Calculated properties

[Boltzmann equation in r²SCAN] AlAg2BSe4 [I-4, #82]: share of the lattice thermal conductivity that is tunnelling between modes at 300 K by the Boltzmann equation in r2SCAN = 22.36 %, ratio of the best direction's lattice thermal conductivity to the worst's at 300 K by the Boltzmann equation in r2SCAN = 1.34, lattice thermal conductivity in its worst direction at 300 K by the Boltzmann equation in r2SCAN = 0.59 W/(m K), mean width of the phonons, as a share of their frequency, at 300 K by the Boltzmann equation in r2SCAN = 4.68 %, mean lattice thermal conductivity at 300 K by the Boltzmann equation in r2SCAN = 0.72 W/(m K)
[r2SCAN meta-GGA] RhNi3Tb4 [Pmm2, #25]: density = 9.41 g/cm³, energy above competing phases = 8 meV/atom, states at Fermi level = 0.68 per eV per atom